Computed values

PBE0-D3(BJ)/SMD//B3LYP-D4 predicts that Si-N bond scission by aqueous H₃PO₄ in Si(NH₂)₂(OH)-NHSiH₃ (a model cluster for Si3N4) (2 further explicit waters, etchant at 1 mol/L, associative path) (remark: this method missed its lab check; the change with temperature is unreliable; probably overstates the barrier, as another protonated group would leave first; another path, with a much lower barrier, may be taken instead; ωB97M-V's Si-N barriers are far below those from measured etch rates) has a base-10 logarithm of the per-bond Eyring rate in s⁻¹ at 80 °C and an etchant concentration of 1 mol L⁻¹ of 6.9 and a base-10 logarithm of the per-bond Eyring rate in s⁻¹ at 160 °C and an etchant concentration of 1 mol L⁻¹ of 8.0.